Q: What does GGA-PBEsol give for ordered Mg0.125Zn0.875Te (No. 6)?
A: The effective mass of electrons is 0.10 m_0.

Q: What does BLYP give for ZrHfAl4C5 (No. 160) (at 3 GPa)?
A: The theoretical band gap is 0.0 eV.